Calculated properties

Crystal & System & Functional & Remark & Zero-field splitting D (spin-spin part only) [MHz] & Size of the zero-field splitting E (spin-spin part only) [MHz] \\
\hline
4H-SiC & titanium-for-silicon substitution neighboring a vacancy on the silicon sublattice (TiSi–VSi), 4H, charge state -2, S = 1, Si(h) and Si(k) sites, approx. Cs symmetry & r2SCAN on HSE06 geometries & such values missed their lab check; not corrected for spin contamination; values under 150 MHz may be the supercell's & 2066 & 19 \\
α-quartz SiO$_2$ & tin-for-silicon substitution neighboring an oxygen self-interstitial (Sn$_{\mathrm{Si}}$–O$_{\mathrm{i}}$), charge state +2, total spin 1, approximate point group C1 & PBEsol on HSE06 geometries & such values missed their lab check; not corrected for spin contamination; values under 150 MHz may be the supercell's & 47553 & 112 \\